bare α-Al2O3(1-102), ordered monolayer of the thiol C10H5F17S (R-SH → RS* + H*, R = 1H,1H,2H,2H-perfluorodecyl, H* on a surface anion), 2.74 molecules per nm², 2 per cell by rev-vdW-DF2 → tail gauche bond count 2 per cell, average number of molecule–surface bonds 1.5 per molecule, mean bond length between adsorbate S and surface Al 2.32 Å, bond distance between the adsorbate F and the surface Al 2.08 Å
clean Ta(110) single-crystal surface, ordered monolayer of the sulfonic acid C12H26O3S (R-SO3H → RSO3* + ½ H2, R = dodecyl), grafting density 4.35 molecules/nm², 1 per simulation cell by rev-vdW-DF2 → tail gauche bond count 0 per cell, average number of molecule–surface bonds 3 per molecule, mean bond length between adsorbate O and surface Ta 2.27 Å
adsorbate-free TiN(100), ordered monolayer of the alcohol C10H5F17O (R-OH → RO* + ½ H2, R = 1H,1H,2H,2H-perfluorodecyl), grafting density 2.8 molecules/nm², 1 per simulation cell by rev-vdW-DF2 → tail gauche bond count 0 per cell, average number of molecule–surface bonds 1 per molecule, bond distance between the adsorbate O and the surface Ti 1.86 Å